r2SCAN run on Tl2CdSiS4 [I-42m] finished: E_f = -0.71 eV/atom